First-principles data

* pristine (-111) facet of m-HfO2, Hf atom (in Cl3Hf; bonded to 3 Cl, and to 2 O of the surface) of the adsorbed product of the step HfCl4 → HfCl3* + Cl*, at a coverage of 0.76/nm²: HSE06 ΔSCF on r2SCAN+rVV10 geometries (remark: not checked against measurements; the product may have lower forms; less sure for a transition metal in a compound) shift in Hf 4f7/2 core ionisation energy relative to hafnium attached to 4 Cl in HfCl4 gas -2.02 eV